crystal  space group  system  method  percentage ratio of third-order to harmonic forces under classical thermal sampling  4ph percentage of the scattering rate of heat-carrying modes  percentage of lattice thermal conductivity from wave-like tunnelling
Ga2TeSeS  Cc  at 600 K  r2SCAN+rVV10  25  21  6